Computed values

NiScF$_5$ in C2/c, no. 15, neutral helium in an interstitial position, 28-atom supercell, elemental reference states by r2SCAN+rVV10 (remark: not the ground state; doubtful: it includes the strain energy of another functional's geometry) → defect formation energy 0.3 eV
Pt$_3$MnO$_8$, neutral platinum-site vacancy in a sheet, 36-atom supercell by EV93 (remark: not the ground state) → net spin magnetisation per cell 7 μ_B, max. atomic spin moment m$_s$ 2.901 μ_B